Simulation summary

HISS gives a regular Si-O bond near the interface of nitrided SiO2 on Si(001) (0.9 Å into the amorphous SiO2 from interface 1, total charge 0, reaction: among the atoms of Si-O + HF, a step that breaks F-H and forms Si-F and O-H) (remark: one path at one site in one model; a more direct path may be much lower; not checked against measurements) an E$_{TS}$ relative to neutral site + HF(g) of 1.58 eV.
r2SCAN+rVV10 predicts that a regular Hf-O bond near the interface of HfO2 on Si(001) (1.7 Å into the amorphous HfO2 from interface 1, the upper (001) face of Si against HfO2, total charge 0, reaction: among the atoms of Hf-O + HF, a step that breaks Si-O, O-Hf, O-H and Hf-F and forms Si-F, O-H and O-Hf) (remark: one path at one site in one model; a more direct path may be much lower; an end point may not be fully relaxed; not checked against measurements) has an E$_{TS}$ relative to neutral site + HF(g) of 1.32 eV.
HISS gives intact Si–O bond near the amorphous Al$_{2}$O$_{3}$/amorphous SiO$_{2}$ interface (0.4 Å into the amorphous Al2O3 from interface 1, total charge 0, reaction: Si-O + HF → Si-F + H-O) (remark: one path at one site in one model; an end point may not be fully relaxed; not checked against measurements) an E$_{TS}$ relative to neutral site + HF(g) of 1.74 eV and an energy change from the isolated neutral site and gaseous HF to the final state of 0.90 eV.